{"compound": "AlN₂Sc(101̄0) surface", "space_group": "R3̄m, No. 166", "system": "3.5 Å film", "method": "PET-MAD-S 1.6 (machine-learned potential)", "surface energy [J m⁻²]": 2.45}
{"compound": "GeNi₂Si(010) surface", "space_group": "P2₁/m, No. 11", "system": "6.7 Å film", "method": "PBEsol", "surface energy [J m⁻²]": 1.89}
{"compound": "C₂TaTi(110) surface", "space_group": "P4/mmm, No. 123", "system": "6.6 Å film", "method": "r²SCAN", "surface energy [J m⁻²]": 1.68}
{"compound": "Ag₄Al(101̄1) surface", "space_group": "R3̄m, No. 166", "system": "7.5 Å film", "method": "r²SCAN", "surface energy [J m⁻²]": 0.95}